| Compound | Case | Method | Remark | Result |
|---|---|---|---|---|
| gas-phase dissociation BMe2(NEt2) → BMe2 + NEt2 | - | r²SCAN-D4//ωB97X-D3(BJ) | not checked against measurements | bond dissociation energy at 0 K 4.85 eV |
| amorphous In-Ga-Zn-O (In:Ga:Zn = 2:1:2) | O atom (bonded to 3 In and 1 Ga; 3.25 Å from the defect) at an O vacancy holding two H (charge +2; as one H on metal and a hydroxyl; the missing O was bonded to 1 In, 1 Ga and 2 Zn; nearest metals Zn at 1.8 Å, Zn at 2.0 Å, Ga at 2.2 Å, In at 2.9 Å and Zn at 3.3 Å) | LAK on r²SCAN geometries | such values missed their lab check; a learned potential made the glass | quadrupole coupling C_Q of ¹⁷O 2.79 MHz |